{"formula": "zincblende SiGe", "case": "vanadium at an interstitial site, an ordered alloy, charge 0, spin 1/2, about C3v symmetry, nucleus: V with 4 Si at 2.42 to 2.53 Å and 6 Ge at 2.78 to 2.85 Å, part of the defect and with the most spin", "xc": "hybrid DFT (HSE06)", "remark": "transition-metal guests' couplings missed their lab check; the ground state is unsure; the orbital term is left out, and may be large", "weakest principal component of the vanadium-51 hyperfine coupling [MHz]": -46.7, "intermediate-magnitude principal value of the ⁵¹V hyperfine tensor [MHz]": -149, "strongest principal component of the vanadium-51 hyperfine coupling [MHz]": -149, "isotropic hyperfine coupling of vanadium-51 due to core polarisation [MHz]": -289}
{"formula": "4H-SiC", "sg": "P6_3mc", "case": "vanadium-on-Si substitution adjacent to C on the Si site, 4H polytype, charge 0, spin 1/2, on the quasi-cubic site of Si and the quasi-cubic site of Si, about C1 symmetry, nucleus: V with 4 C at 1.96 to 1.99 Å, part of the defect and with the most spin", "xc": "hybrid DFT (HSE06)", "remark": "transition-metal guests' couplings missed their lab check; the orbital term is left out, and may be large", "weakest principal component of the vanadium-51 hyperfine coupling [MHz]": -98.6, "intermediate-magnitude principal value of the ⁵¹V hyperfine tensor [MHz]": 121, "strongest principal component of the vanadium-51 hyperfine coupling [MHz]": -183, "isotropic hyperfine coupling of vanadium-51 due to core polarisation [MHz]": -252}